First-principles data

- clean Ru(0001) surface, reaction Mo(C6H6)2 → C12H11Mo* + H* (by C-H scission), 1.01 nm² of surface per supercell: rev-vdW-DF2//r2SCAN+rVV10 (remark: not checked against measurements; a structure isn't fully relaxed) ΔE, separated reactants → adsorbed products, annealed surface -3.53 eV